First-principles data

In experiments on La2Te3 (I-43d), the cohesive energy is 4.76 eV per atom (heats of formation). In experiments on La2Te3 (Th3P4-defect structure, I-43d), the density is 6.6 g/cm³. r2SCAN+rVV10 gives dilanthanum tritelluride [Fddd, No. 70] a density of 5.36 g/cm³, an energy above competing phases of 98 meV/atom and a cohesive energy of 4.98 eV/atom.
r2SCAN+rVV10 predicts that BaTa26W20As4 [P4/mmm] has a density of 16.30 g/cm³, an energy above competing phases of 26 meV/atom, a cohesive energy of 8.04 eV/atom and a states at Fermi level of 0.59 per eV per atom.
r2SCAN+rVV10 gives Ag4Hg3Sn2Se9 [P1] a density of 6.79 g/cm³, an energy above competing phases of 28 meV/atom and a cohesive energy of 2.81 eV/atom.
In experiments on GaGeTe (rhombohedral, R-3m), the density is 5.46 g/cm³ (calculated from lattice parameters, X-ray). r2SCAN+D4 gives GaGeTe [P63mc] a density of 5.37 g/cm³ and an energy above competing phases of -2 meV/atom.
r2SCAN meta-GGA gives Pt5Si3 [Pbam, No. 55] a density of 14.55 g/cm³, an energy above competing phases of 202 meV/atom, a cohesive energy of 5.85 eV/atom and a states at Fermi level of 0.25 per eV per atom.
DFT-LDA predicts that CuRuO2 [R-3m, No. 166] has a density of 7.86 g/cm³, an energy above competing phases of 209 meV/atom and a states at Fermi level of 0.53 per eV per atom.
r2SCAN meta-GGA gives Ba2ZnTaO6 [Fm-3m] a density of 7.53 g/cm³, an energy above competing phases of 82 meV/atom, a cohesive energy of 5.78 eV/atom and a states at Fermi level of 0.49 per eV per atom.
r2SCAN meta-GGA predicts that Mg2Ti3Pt23 [Pmmm, No. 47] has a density of 18.33 g/cm³, an energy above competing phases of 18 meV/atom, a cohesive energy of 5.91 eV/atom and a states at Fermi level of 0.76 per eV per atom.
r2SCAN meta-GGA predicts that BaLa2Al2TiO9 [P3c1, No. 158] has a density of 6.34 g/cm³, an energy above competing phases of 33 meV/atom and a cohesive energy of 6.67 eV/atom.
r2SCAN meta-GGA gives MnRh3IrGa3 [Fd-3m, No. 227] a density of 11.62 g/cm³, an energy above competing phases of 0 meV/atom, a cohesive energy of 5.08 eV/atom and a states at Fermi level of 0.16 per eV per atom.
r2SCAN+D4 predicts that PtAuTiTe6 [P312, No. 149] has a density of 8.35 g/cm³ and a states at Fermi level of 0.55 per eV per atom.
DFT (PBEsol) predicts that Eu4Hf13N21 [C2/m] has a density of 11.25 g/cm³, an energy above competing phases of 19 meV/atom and a states at Fermi level of 0.68 per eV per atom.
r2SCAN meta-GGA gives HfZr3C3 [Pm-3m, No. 221] a density of 7.94 g/cm³, an energy above competing phases of 128 meV/atom, a cohesive energy of 7.43 eV/atom and a states at Fermi level of 0.26 per eV per atom.
Experiment gives VO2 (P21/c) a density of 4.65 g/cm³ (monoclinic, X-ray density) and a cohesive energy of 5.9241 eV per atom (monoclinic, 0 K). r2SCAN+rVV10 gives vanadium(IV) oxide [P21/c, No. 14] a density of 4.22 g/cm³, an energy above competing phases of 42 meV/atom and a cohesive energy of 6.19 eV/atom.
r2SCAN+rVV10 predicts that Cs2PdTe2 [Pmmn, No. 59] has a density of 5.58 g/cm³, an energy above competing phases of -31 meV/atom and a cohesive energy of 3.19 eV/atom.
r2SCAN meta-GGA predicts that NaGeNbO5 [P21/c, No. 14] has a density of 4.33 g/cm³, an energy above competing phases of -8 meV/atom and a cohesive energy of 5.60 eV/atom.
r2SCAN meta-GGA predicts that Ba13W10O39 [R-3m, No. 166] has a density of 8.20 g/cm³, an energy above competing phases of 40 meV/atom, a cohesive energy of 6.32 eV/atom and a states at Fermi level of 0.11 per eV per atom.
PBE0 gives Ba27O26Te [Fm-3m] a density of 5.96 g/cm³ and an energy above competing phases of 64 meV/atom.
r2SCAN meta-GGA predicts that Ta6W5Sn2 [I4/mmm, No. 139] has a density of 15.60 g/cm³, an energy above competing phases of 104 meV/atom, a cohesive energy of 7.23 eV/atom and a states at Fermi level of 0.78 per eV per atom.
r2SCAN+rVV10 predicts that Tb7As3Se6 [P-31m, No. 162] has a density of 6.91 g/cm³ and an energy above competing phases of 17 meV/atom.
r2SCAN meta-GGA gives AcTaO4 [I41/a, No. 88] a density of 8.54 g/cm³, an energy above competing phases of 25 meV/atom and a cohesive energy of 7.31 eV/atom.
r2SCAN meta-GGA gives SnV4O12 [C2] a density of 3.41 g/cm³, an energy above competing phases of 33 meV/atom and a cohesive energy of 5.60 eV/atom.
r2SCAN meta-GGA predicts that Ta15V2In2 [P4/mmm, No. 123] has a density of 14.45 g/cm³, an energy above competing phases of 68 meV/atom, a cohesive energy of 6.99 eV/atom and a states at Fermi level of 1.12 per eV per atom.
r2SCAN meta-GGA predicts that Pt2Sc2O7 [C2/c] has a density of 7.24 g/cm³, an energy above competing phases of 96 meV/atom and a cohesive energy of 5.63 eV/atom.
Experimentally, Mg3V2O8 (orthorhombic, Cmce) has a density of 3.473 g/cm³ (calculated from X-ray cell). r2SCAN+U gives magnesium orthovanadate [I-4, No. 82] a density of 3.40 g/cm³ and an energy above competing phases of 19 meV/atom.
r2SCAN meta-GGA gives InNb3O8 [Cmcm, No. 63] a density of 4.65 g/cm³, an energy above competing phases of 42 meV/atom and a cohesive energy of 6.33 eV/atom.
r2SCAN+rVV10 gives TaNbO4F2 [Pnma] a density of 5.28 g/cm³, an energy above competing phases of 12 meV/atom and a cohesive energy of 6.71 eV/atom.
r2SCAN+U predicts that RaNiO3 [P63/mmc, No. 194] has a density of 7.90 g/cm³ and an energy above competing phases of -83 meV/atom.
r2SCAN meta-GGA predicts that Co2RhPd2 [I4/mmm, No. 139] has a density of 10.77 g/cm³, a cohesive energy of 4.62 eV/atom and a states at Fermi level of 0.79 per eV per atom.
r2SCAN meta-GGA predicts that Ba2Sc2O5 [Pc, No. 7] has a density of 5.09 g/cm³, an energy above competing phases of 47 meV/atom and a cohesive energy of 6.32 eV/atom.
r2SCAN meta-GGA gives Na4Li3Ag2Mg3Te8 [P1, No. 1] a density of 4.23 g/cm³, an energy above competing phases of 18 meV/atom, a cohesive energy of 2.85 eV/atom and a states at Fermi level of 0.36 per eV per atom.
r2SCAN+rVV10 predicts that ScHf3P2S4 [R-3m, No. 166] has a density of 6.20 g/cm³, an energy above competing phases of 52 meV/atom, a cohesive energy of 6.07 eV/atom and a states at Fermi level of 0.18 per eV per atom.